DFT results

crystal & case & method & remark & zero-point correction to the energy of the molecule beside the bond before it reacts (relative to the free gas and the empty glass) [eV] \\
\hline
HfO2 (amorphous) & reaction Hf-O + H2S → Hf-SH + H-O of one molecule with one Hf-O bond, at one 2.01 Å bond picked as typical, with the attacked Hf bonded to 5 O, and the leaving O to 3 Hf at angles of 104° and 137° to the bond & r²SCAN+rVV10 & a learned potential made the glass; other bonds change too & 0.19 \\